DFT results

| crystal | space group | case | experimental value | functional | remark | result |
|---|---|---|---|---|---|---|
| WAsI | P-6m2 | - | - | r2SCAN meta-GGA | doubtful: it includes the strain energy of another functional's geometry | ΔHf 0.47 eV/atom |
| Lu2S2Se | P-3m1 | - | - | PBE+D3(BJ) | - | atomic volume 30.2 Å³ per atom |
| Si2GeO6 | C222 | - | - | GLLB-SC | doubtful | hole effective mass (harmonic mean over directions) 3.847 mₑ |
| rhombohedral perovskite LaAlO3 | - | at 12 GPa | LaAlO3 (perovskite, R-3c) at ambient pressure: band gap = 5.6 eV | HSE06 hybrid DFT | - | calculated electronic band gap 5.42 eV |
| ordered CuIn0.5Ga0.5O2 | Pnnm | +2% biaxial strain in the (100) plane | - | BLYP | doubtful: the gap is so narrow that the bands may be crossed or inverted | calculated electronic band gap 0.10 eV |
| Li2CaGeO4 | I-42m | -1.5% biaxial strain in the (001) plane, other dimensions held | - | GGA-PBEsol | - | total (electronic + ionic) dielectric constant 9.1 |
| Sc4Ir7Co intermetallic | C2/m | +2.4% uniaxial strain along [001] | - | GGA-PBEsol | - | a-axis lattice constant 8.772 Å; cell parameter along the b axis 5.143 Å; cell parameter along the c axis 9.190 Å; crystal density 13.62 g/cm3; avg. NN distance rNN 2.657 Å; shortest Sc–neighbor distance in the first coordination shell 2.926 Å |
| B2PN | - | sheet, +1.5% biaxial strain in its plane | - | WC | - | softest optical mode frequency at q = 0 (negative if unstable) 137.9 cm-1 |
| CoNi3Si8 (cobalt nickel silicide) | P4/mmm | +2% biaxial strain in the (001) plane, other dimensions held | - | GGA-PBE | - | N(E) within ~0.4 eV of EF 0.241 states/eV per atom; E_strained − E_unstrained 10.34 meV per atom; avg. in-plane stress (+ = tension) 6.164 GPa |
| Sr2ZrRuO6 (strontium zirconium ruthenium oxide) | P4/mmm | - | - | SevenNet-l3i5 (machine-learned potential) | without LO-TO splitting | ω_max(Γ) 820 cm-1 |
| Sr3FeNiO6 (strontium iron nickel oxide) | R-3c | - | - | PBE+U | - | atomic volume 13.3 Å³ per atom |
| Li2TaSbO6 | R3 | - | - | PW91 | - | conduction-band effective mass 0.68 mₑ |
| CuPt-ordered In0.5Ga0.5Sb | - | - | - | PET-MAD-S 1.6 (machine-learned potential) | - | softest optical mode frequency at q = 0 (negative if unstable) 41.24 cm-1 |
| Pt2Si3 (platinum silicide) | P6_3/mmc | - | - | GGA-PBEsol | - | N(E) within ~0.2 eV of EF 0.290 states/eV per atom |
| GeSb2Se2Te2 | - | freestanding sheet, +2.4% biaxial strain in its plane | - | rev-vdW-DF2 | doubtful | ionization potential 6.10 eV |
| TaWN2 | Imm2 | +1.5% biaxial strain in the (001) plane, other dimensions held | - | PET-MAD-S 1.6 (machine-learned potential) | - | E_strained − E_unstrained 10.21 meV per atom; avg. in-plane stress (+ = tension) 9.985 GPa |